Calculated properties

rhombohedral Rh3B2 [R-3c, rhombohedral] by r²SCAN -> interband ε2 (0.5 eV) 108, interband ε2 (0.75 eV) 65, interband ε2 (1 eV) 39, interband ε2 (1.25 eV) 28, interband ε2 (1.5 eV) 19, interband ε2 (2 eV) 12
LiBaTl4 [Cmcm] by r²SCAN -> interband ε2 (0.5 eV) 108, interband ε2 (0.75 eV) 76, interband ε2 (1 eV) 52, interband ε2 (1.25 eV) 33, interband ε2 (1.5 eV) 26, interband ε2 (2 eV) 14
tetragonal Sr2Zn4SnGe3 [P-4m2, tetragonal] by r²SCAN -> interband ε2 (3 eV) 23, interband ε2 (5 eV) 6.4
CaRhPdAl5 [Imm2] by r²SCAN -> interband ε2 (0.5 eV) 85, interband ε2 (0.75 eV) 48, interband ε2 (1 eV) 41, interband ε2 (1.25 eV) 32, interband ε2 (1.5 eV) 19, interband ε2 (2 eV) 15
orthorhombic YAu2Ge [Cmcm, orthorhombic] by r²SCAN -> interband ε2 (3 eV) 14, interband ε2 (5 eV) 7.3
orthorhombic CaMg2Ni [Cmcm, orthorhombic] by r²SCAN -> interband ε2 (0.5 eV) 67, interband ε2 (0.75 eV) 36, interband ε2 (1 eV) 27, interband ε2 (1.25 eV) 24, interband ε2 (1.5 eV) 17, interband ε2 (2 eV) 15
tetragonal Y5PtGa2 [I4/mcm, tetragonal] by r²SCAN -> interband ε2 (3 eV) 6.6, interband ε2 (5 eV) 7.7
Ca3Mg5Ag [P-62m] by r²SCAN -> interband ε2 (0.5 eV) 66, interband ε2 (0.75 eV) 31, interband ε2 (1 eV) 18, interband ε2 (1.25 eV) 12, interband ε2 (1.5 eV) 9.5, interband ε2 (2 eV) 8.8
tetragonal La3AuZn2 [P4/mmm, tetragonal] by r²SCAN -> interband ε2 (3 eV) 7.2, interband ε2 (5 eV) 7.9
monoclinic La3Au3Zn8 [C2/m, monoclinic] by r²SCAN -> interband ε2 (3 eV) 8.9, interband ε2 (5 eV) 7.6
tetragonal HfTi2PtN [P4/mmm, tetragonal] by r²SCAN -> interband ε2 (0.5 eV) 30, interband ε2 (0.75 eV) 27, interband ε2 (1 eV) 31, interband ε2 (1.25 eV) 29, interband ε2 (1.5 eV) 24, interband ε2 (2 eV) 17
monoclinic Cu6ZnGa2 [C2/m, monoclinic] by r²SCAN -> interband ε2 (0.5 eV) 50, interband ε2 (0.75 eV) 17, interband ε2 (1 eV) 8.0, interband ε2 (1.25 eV) 5.5, interband ε2 (1.5 eV) 6.8, interband ε2 (2 eV) 10
rhombohedral Pd3Se2 [R32, rhombohedral] by r²SCAN -> interband ε2 (0.5 eV) 23, interband ε2 (0.75 eV) 44, interband ε2 (1 eV) 56, interband ε2 (1.25 eV) 36, interband ε2 (1.5 eV) 21, interband ε2 (2 eV) 17
Pa4OsRh3 [Pmm2] by r²SCAN -> interband ε2 (0.5 eV) 61, interband ε2 (0.75 eV) 43, interband ε2 (1 eV) 33, interband ε2 (1.25 eV) 27, interband ε2 (1.5 eV) 26, interband ε2 (2 eV) 24
hexagonal Zr6NiSn2H10 [P-62c, hexagonal] by r²SCAN -> interband ε2 (3 eV) 14, interband ε2 (5 eV) 8.2
rhombohedral SrCa2LaAg4 [R-3m, rhombohedral] by r²SCAN -> interband ε2 (3 eV) 4.9, interband ε2 (5 eV) 4.1
orthorhombic CaLaCuSi3 [Fmmm, orthorhombic] by r²SCAN -> interband ε2 (3 eV) 14, interband ε2 (5 eV) 8.3
tetragonal In9Sn2Bi [P4/mmm, tetragonal] by r²SCAN -> interband ε2 (3 eV) 7.6, interband ε2 (5 eV) 1.4
hexagonal WCo [P63/mmc, hexagonal] by r²SCAN -> interband ε2 (0.5 eV) 96, interband ε2 (0.75 eV) 77, interband ε2 (1 eV) 57, interband ε2 (1.25 eV) 47, interband ε2 (1.5 eV) 41, interband ε2 (2 eV) 29
TiNi2Cu [Pmmn] by r²SCAN -> interband ε2 (3 eV) 22, interband ε2 (5 eV) 7.5
tetragonal Sr2Ni3CuGe4 [P-4m2, tetragonal] by r²SCAN -> interband ε2 (0.5 eV) 81, interband ε2 (0.75 eV) 47, interband ε2 (1 eV) 28, interband ε2 (1.25 eV) 22, interband ε2 (1.5 eV) 15, interband ε2 (2 eV) 9.0
tetragonal Mg4NiAg [P4/mmm, tetragonal] by r²SCAN -> interband ε2 (3 eV) 8.4, interband ε2 (5 eV) 2.3
tetragonal PtAuAl4 [P4/mmm, tetragonal] by r²SCAN -> interband ε2 (0.5 eV) 34, interband ε2 (0.75 eV) 33, interband ε2 (1 eV) 18, interband ε2 (1.25 eV) 8.4, interband ε2 (1.5 eV) 5.0, interband ε2 (2 eV) 2.4
cubic BaRhAs [P213, cubic] by r2SCAN+rVV10 -> interband ε2 (3 eV) 8.2, interband ε2 (5 eV) 6.0